| Crystal | Space group | System | Method | Remark | Result | lab value |
|---|---|---|---|---|---|---|
| RhNbTaTi | F-43m, No. 216 | - | HSE06 | - | density of states within about 0.2 eV of the Fermi energy 0.813 states/eV per atom; average vF 3.969 10⁵ m/s | - |
| W5NbCN5 | Pm, No. 6 | - | LDA | - | density of states within about 0.4 eV of the Fermi energy 0.415 states/eV per atom | - |
| pseudobrookite Ti2MgO5 | - | substitutional selenium on the oxygen site (Se_O) (next to 1 Mg and 3 Ti), 1 out of 30 | HSE06 | - | computed largest spacing between adjacent energy levels near the Fermi level 3.093 eV; computed energy gap between occupied and unoccupied states 3.093 eV | undoped Ti2MgO5 (Cmcm): band gap = 3.6 eV (298 K) |
| Sc6Al2N | Fm-3m | Pb substituting for Al, 1 in 8 | LDA | - | density of states within about 0.4 eV of the Fermi energy 0.867 states/eV per atom | - |
| Sn4Ge2STe5 | P3m1, No. 156 | - | HSE06 | - | computed largest spacing between adjacent energy levels near the Fermi level 0.435 eV; computed energy gap between occupied and unoccupied states 0.435 eV | - |
| AlAg5 | Pmmn, No. 59 | - | r2SCAN | - | density of states within about 0.4 eV of the Fermi energy 0.278 states/eV per atom | - |
| TiWO3 | C2/m | - | LDA | doubtful: it includes the strain energy of another functional's geometry | heat of formation -2.63 eV/atom | - |
| NbZr5C6 | C2/m, No. 12 | - | r2SCAN+rVV10 | - | density of states within about 0.4 eV of the Fermi energy 0.197 states/eV per atom | - |